Relaxed structures from a DFT study of CH2CHCH2 adsorbed on Si-terminated PtSi(011) (axes b < a < c) precovered with 15.8 Si per nm²

They can include metastable forms and reference structures, such as a clean host or a free molecule. Learned potentials proposed many of the starting structures, and made any amorphous part.

A slab (C3H5Pt48Si73), relaxed in rev-vdW-DF2 with the first 48 atoms held:
129
Lattice="13.2958 0 0 -5.9615 11.8844 0 0 0 27.5" pbc="T T F"
Si 6.135 1.099 6
Si 12.101 1.52 6
Si 1.321 4.07 6
Si 7.286 4.491 6
Si -3.494 7.041 6
Si 2.472 7.462 6
Si 4.988 10.012 6
Si -2.342 10.433 6
Pt 3.877 0.831 6.859
Pt 8.06 2.352 6.859
Pt -0.938 3.802 6.859
Pt 3.245 5.323 6.859
Pt 7.544 6.773 6.859
Pt -1.569 8.294 6.859
Pt 2.729 9.744 6.859
Pt 6.912 11.265 6.859
Pt 10.164 0.376 7.21
Pt 1.167 1.826 7.21
Pt 5.35 3.347 7.21
Pt 9.648 4.797 7.21
Pt 0.535 6.318 7.21
Pt 4.834 7.768 7.21
Pt -4.279 9.289 7.21
Pt 0.019 10.739 7.21
Si 7.906 0.108 8.069
Si 10.422 2.658 8.069
Si 3.091 3.079 8.069
Si 5.607 5.629 8.069
Si -1.723 6.051 8.069
Si 0.793 8.601 8.069
Si 6.758 9.022 8.069
Si -4.021 11.572 8.069
Si 4.608 0.151 9.099
Si 7.124 2.701 9.099
Si -0.206 3.122 9.099
Si 2.31 5.672 9.099
Si 8.275 6.093 9.099
Si -2.505 8.643 9.099
Si 3.461 9.065 9.099
Si 5.977 11.615 9.099
Pt 0.567 0.984 9.958
Pt 4.866 2.433 9.958
Pt 9.049 3.955 9.958
Pt 0.051 5.405 9.958
Pt 4.234 6.926 9.958
Pt 8.533 8.376 9.958
Pt -0.58 9.897 9.958
Pt 3.719 11.347 9.958
Pt 2.137 3.411 10.245
Pt 6.944 0.436 10.257
Pt 11.143 1.965 10.261
Pt 6.372 4.923 10.312
Pt -2.715 6.366 10.273
Pt 1.51 7.891 10.31
Pt -3.312 10.875 10.32
Pt 5.829 9.359 10.361
Si 8.865 1.714 11.089
Si -1.93 4.258 11.126
Si 4.112 4.626 11.096
Si -0.766 7.639 11.092
Si 1.75 10.199 11.098
Si 2.934 1.28 11.153
Si 6.552 7.204 11.193
Si 7.734 10.623 11.23
Si -0.406 1.265 12.183
Si 0.736 4.68 12.181
Si 3.303 7.147 12.236
Si 9.205 7.617 12.222
Si -1.587 10.272 12.189
Si 4.426 10.529 12.19
Si 7.888 4.305 12.3
Si 5.609 1.895 12.365
Pt 10.582 0.928 12.896
Pt 1.564 2.527 12.919
Pt 0.404 11.526 13.043
Pt 10.008 5.517 13.095
Pt 0.973 6.903 13.082
Pt -3.91 9.872 13.076
Pt 5.198 8.442 13.177
Pt 2.479 9.344 13.238
Pt 7.959 2.056 13.288
Pt -1.186 3.445 13.31
Pt 3.146 4.905 13.281
Pt -1.715 8.028 13.275
Pt 3.597 0.489 13.4
Pt 7.249 6.418 13.459
Pt 6.758 11.002 13.58
Si 0.193 9.292 14.108
Si 2.707 11.673 14.126
Si 9.858 3.263 14.212
Si -1.015 5.802 14.158
Si 1.29 0.52 14.321
Si 4.018 2.836 14.25
Si 4.977 6.031 14.309
Si 7.548 8.738 14.269
Pt 6.238 3.875 14.568
Si 0.744 3.143 15.182
Si 11.22 0.251 15.285
Si -0.499 11.883 15.31
Si 4.359 8.527 15.54
Si -3.471 9.551 15.538
Si 10.044 5.523 15.641
Si 1.004 6.582 15.604
Si 2.581 4.912 15.746
Si 11.891 2.445 15.755
Si -1.551 8.31 15.848
Si 2.006 8.785 15.814
Si 7.934 6.566 15.881
Si -2.802 11.753 15.901
Si 8.484 1.809 15.951
Si 6.143 10.04 16.028
Si 6.219 2.084 16.138
Si 3.249 11.491 16.421
Si 3.081 2.714 16.512
Si 6.256 5.119 16.615
Si 4.324 6.454 16.643
Si 0.071 9.93 16.591
Si 1.254 1.127 16.736
Si -1.116 6.145 16.717
Si 10.012 3.433 16.787
Si 8.012 8.76 16.804
C 5.686 2.618 17.904
C 4.155 2.622 18.1
C 6.36 3.978 18.155
H 7.436 3.832 18.355
H 3.843 1.679 18.579
H 6.13 1.874 18.591
H 3.844 3.438 18.777
H 5.925 4.494 19.028

A slab (C3H5Pt48Si73), relaxed in rev-vdW-DF2 with the first 48 atoms held:
129
Lattice="13.2958 0 0 -5.9615 11.8844 0 0 0 27.5" pbc="T T F"
Si 6.135 1.099 6
Si 12.101 1.52 6
Si 1.321 4.07 6
Si 7.286 4.491 6
Si -3.494 7.041 6
Si 2.472 7.462 6
Si 4.988 10.012 6
Si -2.342 10.433 6
Pt 3.877 0.831 6.859
Pt 8.06 2.352 6.859
Pt -0.938 3.802 6.859
Pt 3.245 5.323 6.859
Pt 7.544 6.773 6.859
Pt -1.569 8.294 6.859
Pt 2.729 9.744 6.859
Pt 6.912 11.265 6.859
Pt 10.164 0.376 7.21
Pt 1.167 1.826 7.21
Pt 5.35 3.347 7.21
Pt 9.648 4.797 7.21
Pt 0.535 6.318 7.21
Pt 4.834 7.768 7.21
Pt -4.279 9.289 7.21
Pt 0.019 10.739 7.21
Si 7.906 0.108 8.069
Si 10.422 2.658 8.069
Si 3.091 3.079 8.069
Si 5.607 5.629 8.069
Si -1.723 6.051 8.069
Si 0.793 8.601 8.069
Si 6.758 9.022 8.069
Si -4.021 11.572 8.069
Si 4.608 0.151 9.099
Si 7.124 2.701 9.099
Si -0.206 3.122 9.099
Si 2.31 5.672 9.099
Si 8.275 6.093 9.099
Si -2.505 8.643 9.099
Si 3.461 9.065 9.099
Si 5.977 11.615 9.099
Pt 0.567 0.984 9.958
Pt 4.866 2.433 9.958
Pt 9.049 3.955 9.958
Pt 0.051 5.405 9.958
Pt 4.234 6.926 9.958
Pt 8.533 8.376 9.958
Pt -0.58 9.897 9.958
Pt 3.719 11.347 9.958
Pt 6.947 0.431 10.322
Pt 11.159 1.951 10.278
Pt 2.099 3.414 10.265
Pt 6.35 4.924 10.307
Pt -2.691 6.365 10.289
Pt 1.538 7.881 10.306
Pt -3.318 10.87 10.335
Pt 5.822 9.366 10.377
Si -0.72 7.614 11.007
Si 2.894 1.299 11.053
Si 8.9 1.691 11.11
Si -1.913 4.239 11.129
Si 4.082 4.639 11.055
Si 1.756 10.193 11.124
Si 6.571 7.212 11.158
Si 7.735 10.628 11.245
Si 0.768 4.668 12.216
Si 3.288 7.2 12.229
Si 9.202 7.664 12.206
Si -1.53 10.212 12.195
Si 4.413 10.561 12.227
Si -0.35 1.231 12.253
Si 5.638 1.768 12.259
Si 8.036 4.295 12.255
Pt 10.629 0.961 12.999
Pt 1.58 2.525 13.038
Pt 3.652 0.51 13.147
Pt 10.019 5.495 13.114
Pt 0.993 6.933 13.106
Pt -1.769 7.908 13.073
Pt -3.825 9.961 13.144
Pt 5.195 8.453 13.185
Pt 0.383 11.459 13.201
Pt 7.998 2.029 13.326
Pt -1.137 3.439 13.315
Pt 3.162 4.92 13.256
Pt 2.432 9.385 13.319
Pt 7.312 6.467 13.401
Pt 6.751 10.968 13.618
Pt 5.952 3.854 13.668
Si -0.949 5.786 14.14
Si 0.08 9.15 14.139
Si 2.73 11.691 14.133
Si 3.824 2.724 14.193
Si 9.914 3.276 14.204
Si 4.967 6.157 14.235
Si 7.618 8.76 14.238
Si 1.48 0.352 14.351
Si 11.402 0.271 15.423
Si 5.705 0.09 15.486
Si 1.067 2.938 15.469
Si -3.176 9.525 15.457
Si 1.171 6.578 15.617
Si 4.533 8.427 15.624
Si -1.269 2.536 15.71
Si 10.241 5.634 15.664
Si 2.206 8.757 15.742
Si 6.036 2.513 15.823
Si 2.73 4.838 15.789
Si 8.124 6.624 15.81
Si 8.378 2.186 15.968
Si 6.42 4.996 15.994
Si 6.26 10.016 16.1
Si -1.126 8.596 16.221
Si 9.232 0.053 16.434
Si -2.337 11.442 16.531
Si 3.651 2.722 16.605
Si -0.945 6.247 16.686
Si 4.55 6.285 16.667
Si 8.228 8.795 16.734
Si 10.147 3.554 16.783
Si 1.342 10.668 16.815
Si 1.805 1.066 16.857
C -0.877 9.483 18.013
C -1.907 10.615 18.205
C 0.552 9.95 18.383
H -2.858 10.213 18.595
H -1.142 8.641 18.679
H 1.174 9.101 18.71
H -1.549 11.352 18.943
H 0.507 10.667 19.219

A slab (C3H5Pt48Si73), relaxed in rev-vdW-DF2 with the first 48 atoms held:
129
Lattice="13.2958 0 0 -5.9615 11.8844 0 0 0 27.5" pbc="T T F"
Si 6.135 1.099 6
Si 12.101 1.52 6
Si 1.321 4.07 6
Si 7.286 4.491 6
Si -3.494 7.041 6
Si 2.472 7.462 6
Si 4.988 10.012 6
Si -2.342 10.433 6
Pt 3.877 0.831 6.859
Pt 8.06 2.352 6.859
Pt -0.938 3.802 6.859
Pt 3.245 5.323 6.859
Pt 7.544 6.773 6.859
Pt -1.569 8.294 6.859
Pt 2.729 9.744 6.859
Pt 6.912 11.265 6.859
Pt 10.164 0.376 7.21
Pt 1.167 1.826 7.21
Pt 5.35 3.347 7.21
Pt 9.648 4.797 7.21
Pt 0.535 6.318 7.21
Pt 4.834 7.768 7.21
Pt -4.279 9.289 7.21
Pt 0.019 10.739 7.21
Si 7.906 0.108 8.069
Si 10.422 2.658 8.069
Si 3.091 3.079 8.069
Si 5.607 5.629 8.069
Si -1.723 6.051 8.069
Si 0.793 8.601 8.069
Si 6.758 9.022 8.069
Si -4.021 11.572 8.069
Si 4.608 0.151 9.099
Si 7.124 2.701 9.099
Si -0.206 3.122 9.099
Si 2.31 5.672 9.099
Si 8.275 6.093 9.099
Si -2.505 8.643 9.099
Si 3.461 9.065 9.099
Si 5.977 11.615 9.099
Pt 0.567 0.984 9.958
Pt 4.866 2.433 9.958
Pt 9.049 3.955 9.958
Pt 0.051 5.405 9.958
Pt 4.234 6.926 9.958
Pt 8.533 8.376 9.958
Pt -0.58 9.897 9.958
Pt 3.719 11.347 9.958
Pt 6.944 0.435 10.309
Pt 11.177 1.939 10.282
Pt 2.106 3.399 10.279
Pt 6.352 4.937 10.293
Pt -2.704 6.371 10.269
Pt 1.539 7.871 10.28
Pt -3.331 10.867 10.304
Pt 5.83 9.374 10.398
Si 8.927 1.666 11.025
Si -0.723 7.61 10.977
Si 2.886 1.282 11.107
Si -1.931 4.249 11.124
Si 4.082 4.637 11.066
Si 1.762 10.182 11.087
Si 6.566 7.215 11.178
Si 7.728 10.648 11.28
Si 0.738 4.671 12.213
Si 3.311 7.222 12.239
Si 9.174 7.638 12.198
Si -1.584 10.238 12.183
Si 4.423 10.567 12.246
Si -0.378 1.286 12.257
Si 5.559 1.834 12.294
Si 7.99 4.306 12.263
Pt -1.8 7.877 13.02
Pt 10.6 0.96 13.082
Pt 7.923 1.941 13.126
Pt 1.554 2.604 13.103
Pt 10.023 5.485 13.095
Pt 0.974 6.928 13.068
Pt -3.861 9.917 13.079
Pt 0.332 11.475 13.143
Pt 5.213 8.489 13.243
Pt 3.587 0.538 13.273
Pt -1.193 3.458 13.323
Pt 3.154 4.98 13.262
Pt 2.412 9.377 13.288
Pt 7.32 6.474 13.419
Pt 6.773 11.023 13.687
Pt 6.07 3.832 13.914
Si 0.05 9.134 13.996
Si 9.762 3.212 14.056
Si 2.625 11.653 14.095
Si 3.849 2.822 14.186
Si -0.958 5.788 14.154
Si 4.978 6.163 14.268
Si 7.621 8.793 14.269
Si 1.366 0.516 14.429
Si 5.711 0.151 15.432
Si 11.366 0.366 15.488
Si -3.184 9.591 15.503
Si 1.173 6.626 15.597
Si -1.213 2.599 15.685
Si 1.128 2.822 15.684
Si 10.341 5.822 15.705
Si 4.538 8.507 15.679
Si 2.196 8.829 15.735
Si 2.738 4.881 15.789
Si 8.187 6.747 15.823
Si -2.605 11.815 15.827
Si 6.179 2.496 15.976
Si 6.505 5.117 16.034
Si -1.05 8.738 16.121
Si 6.261 10.107 16.128
Si 9.156 0.063 16.343
Si 10.035 3.589 16.366
Si 3.855 2.856 16.602
Si 4.563 6.349 16.675
Si -0.899 6.462 16.807
Si 8.226 8.89 16.793
Si 0.632 10.273 16.815
Si 8.307 2.156 17.022
Si 2.176 1.354 17.327
C 2.67 11.609 18.257
C 1.384 10.78 18.486
C 8.48 1.212 18.701
H 3.519 11.126 18.768
H 1.601 9.86 19.051
H 0.652 11.355 19.077
H 9.411 1.575 19.167
H 7.666 1.353 19.428

A slab (C3H5Pt48Si73), relaxed in rev-vdW-DF2 with the first 48 atoms held:
129
Lattice="13.2958 0 0 -5.9615 11.8844 0 0 0 27.5" pbc="T T F"
Si 6.135 1.099 6
Si 12.101 1.52 6
Si 1.321 4.07 6
Si 7.286 4.491 6
Si -3.494 7.041 6
Si 2.472 7.462 6
Si 4.988 10.012 6
Si -2.342 10.433 6
Pt 3.877 0.831 6.859
Pt 8.06 2.352 6.859
Pt -0.938 3.802 6.859
Pt 3.245 5.323 6.859
Pt 7.544 6.773 6.859
Pt -1.569 8.294 6.859
Pt 2.729 9.744 6.859
Pt 6.912 11.265 6.859
Pt 10.164 0.376 7.21
Pt 1.167 1.826 7.21
Pt 5.35 3.347 7.21
Pt 9.648 4.797 7.21
Pt 0.535 6.318 7.21
Pt 4.834 7.768 7.21
Pt -4.279 9.289 7.21
Pt 0.019 10.739 7.21
Si 7.906 0.108 8.069
Si 10.422 2.658 8.069
Si 3.091 3.079 8.069
Si 5.607 5.629 8.069
Si -1.723 6.051 8.069
Si 0.793 8.601 8.069
Si 6.758 9.022 8.069
Si -4.021 11.572 8.069
Si 4.608 0.151 9.099
Si 7.124 2.701 9.099
Si -0.206 3.122 9.099
Si 2.31 5.672 9.099
Si 8.275 6.093 9.099
Si -2.505 8.643 9.099
Si 3.461 9.065 9.099
Si 5.977 11.615 9.099
Pt 0.567 0.984 9.958
Pt 4.866 2.433 9.958
Pt 9.049 3.955 9.958
Pt 0.051 5.405 9.958
Pt 4.234 6.926 9.958
Pt 8.533 8.376 9.958
Pt -0.58 9.897 9.958
Pt 3.719 11.347 9.958
Pt 6.955 0.441 10.286
Pt 11.158 1.954 10.325
Pt 2.108 3.404 10.29
Pt 6.337 4.913 10.346
Pt -2.694 6.373 10.289
Pt 1.517 7.909 10.329
Pt 5.807 9.342 10.293
Pt -3.302 10.862 10.301
Si 2.893 1.289 11.112
Si 8.902 1.693 11.091
Si -1.918 4.261 11.135
Si 4.071 4.66 11.087
Si -0.744 7.631 11.117
Si 7.734 10.607 11.093
Si 6.591 7.203 11.167
Si 1.779 10.193 11.167
Si -0.406 1.299 12.229
Si 0.707 4.7 12.241
Si 3.257 7.212 12.209
Si 9.287 7.644 12.216
Si -1.568 10.227 12.172
Si 4.395 10.606 12.22
Si 5.545 1.788 12.258
Si 8.079 4.285 12.268
Pt 5.218 8.404 13.03
Pt 0.364 11.433 12.985
Pt 10.612 0.989 13.126
Pt 1.5 2.608 13.126
Pt 10.051 5.51 13.141
Pt 0.959 6.954 13.119
Pt -3.826 9.936 13.101
Pt 3.587 0.532 13.288
Pt 7.882 1.954 13.255
Pt -1.222 3.482 13.345
Pt 3.068 5.009 13.256
Pt -1.714 8.018 13.3
Pt 6.706 10.878 13.28
Pt 5.907 4.011 13.377
Pt 7.398 6.53 13.429
Pt 2.529 9.389 13.4
Si 3.78 2.827 14.108
Si 1.265 0.292 14.168
Si 9.758 3.213 14.219
Si -1.002 5.803 14.216
Si 5.065 6.165 14.17
Si 7.6 8.806 14.206
Si 0.179 9.32 14.218
Si 2.72 11.705 14.241
Si 4.272 8.707 15.404
Si -0.358 11.82 15.356
Si 10.906 0.532 15.648
Si 0.944 2.116 15.632
Si -3.485 9.748 15.626
Si 7.301 1.567 15.726
Si 11.937 2.66 15.725
Si 10.131 5.562 15.727
Si 1.036 6.505 15.651
Si 6.028 10.276 15.704
Si 3.287 0.041 15.848
Si 6.117 3.592 15.832
Si 2.887 5.101 15.787
Si 8.086 6.788 15.833
Si -1.61 8.359 15.863
Si 1.952 8.723 15.935
Si 3.864 3.062 16.426
Si 4.564 6.612 16.459
Si 9.802 3.373 16.632
Si 7.863 9.033 16.74
Si 0.053 9.899 16.676
Si 2.831 11.823 16.652
Si -1.079 6.243 16.799
Si 6.569 5.541 17.052
Si 2.424 1.542 17.466
C 6.824 5.281 18.929
H 7.842 4.885 19.078
H 5.988 3.267 19.259
C 5.777 4.331 19.417
H 6.751 6.265 19.419
C 4.608 4.686 19.963
H 4.353 5.735 20.135
H 3.871 3.94 20.264

A slab (Pt48Si73), relaxed in rev-vdW-DF2 with the first 48 atoms held:
121
Lattice="13.2958 0 0 -5.9615 11.8844 0 0 0 27.5" pbc="T T F"
Si 6.135 1.099 6
Si 12.101 1.52 6
Si 1.321 4.07 6
Si 7.286 4.491 6
Si -3.494 7.041 6
Si 2.472 7.462 6
Si 4.988 10.012 6
Si -2.342 10.433 6
Pt 3.877 0.831 6.859
Pt 8.06 2.352 6.859
Pt -0.938 3.802 6.859
Pt 3.245 5.323 6.859
Pt 7.544 6.773 6.859
Pt -1.569 8.294 6.859
Pt 2.729 9.744 6.859
Pt 6.912 11.265 6.859
Pt 10.164 0.376 7.21
Pt 1.167 1.826 7.21
Pt 5.35 3.347 7.21
Pt 9.648 4.797 7.21
Pt 0.535 6.318 7.21
Pt 4.834 7.768 7.21
Pt -4.279 9.289 7.21
Pt 0.019 10.739 7.21
Si 7.906 0.108 8.069
Si 10.422 2.658 8.069
Si 3.091 3.079 8.069
Si 5.607 5.629 8.069
Si -1.723 6.051 8.069
Si 0.793 8.601 8.069
Si 6.758 9.022 8.069
Si -4.021 11.572 8.069
Si 4.608 0.151 9.099
Si 7.124 2.701 9.099
Si -0.206 3.122 9.099
Si 2.31 5.672 9.099
Si 8.275 6.093 9.099
Si -2.505 8.643 9.099
Si 3.461 9.065 9.099
Si 5.977 11.615 9.099
Pt 0.567 0.984 9.958
Pt 4.866 2.433 9.958
Pt 9.049 3.955 9.958
Pt 0.051 5.405 9.958
Pt 4.234 6.926 9.958
Pt 8.533 8.376 9.958
Pt -0.58 9.897 9.958
Pt 3.719 11.347 9.958
Pt 6.952 0.45 10.278
Pt 11.158 1.958 10.278
Pt 2.111 3.392 10.283
Pt 6.35 4.928 10.301
Pt -2.695 6.369 10.291
Pt 1.511 7.902 10.317
Pt -3.315 10.868 10.3
Pt 5.829 9.365 10.376
Si 2.903 1.282 11.111
Si 8.895 1.698 11.113
Si -1.915 4.25 11.116
Si 4.077 4.642 11.056
Si -0.755 7.64 11.12
Si 1.767 10.205 11.113
Si 6.58 7.212 11.156
Si 7.732 10.633 11.258
Si -0.369 1.256 12.22
Si 0.74 4.671 12.208
Si 3.296 7.177 12.216
Si 9.262 7.605 12.197
Si -1.556 10.238 12.186
Si 4.434 10.533 12.208
Si 5.608 1.804 12.273
Si 8.05 4.275 12.269
Pt 10.63 0.917 12.955
Pt -3.886 9.859 13.029
Pt 0.431 11.507 13.019
Pt 1.548 2.568 13.075
Pt 10.071 5.518 13.126
Pt 0.981 6.904 13.075
Pt 5.223 8.429 13.185
Pt 3.588 0.475 13.269
Pt -1.177 3.438 13.297
Pt 3.154 4.934 13.261
Pt -1.679 8.029 13.327
Pt 2.488 9.345 13.276
Pt 8.052 2.011 13.353
Pt 7.328 6.425 13.372
Pt 6.763 10.977 13.647
Pt 5.991 3.798 13.767
Si 3.815 2.753 14.191
Si 9.904 3.27 14.238
Si -0.96 5.778 14.178
Si 4.992 6.111 14.23
Si 7.587 8.731 14.235
Si 0.206 9.329 14.168
Si 2.727 11.655 14.172
Si 1.325 0.472 14.391
Si 5.587 0.015 15.309
Si 11.202 0.273 15.382
Si -3.394 9.455 15.506
Si 1.034 2.749 15.611
Si 1.129 6.476 15.571
Si 4.4 8.427 15.57
Si 11.981 2.48 15.691
Si 10.167 5.525 15.693
Si 2.709 4.782 15.793
Si 8.068 6.582 15.8
Si 2.055 8.697 15.805
Si -2.701 11.654 15.768
Si 6.072 2.432 15.869
Si -1.457 8.276 15.931
Si 8.367 1.895 16.006
Si 6.127 10.013 16.027
Si 6.385 4.97 16.061
Si 3.158 11.572 16.5
Si 3.755 2.744 16.607
Si 4.482 6.29 16.642
Si 0.181 9.922 16.625
Si -0.989 6.094 16.741
Si 10.062 3.415 16.77
Si 8.034 8.741 16.765
Si 2.049 1.209 17.229
